* indium nitride (InN), slab cut parallel to the (11-20) plane, slab thickness of about 7 Å: HSE06@PBE calculated band gap 1.06 eV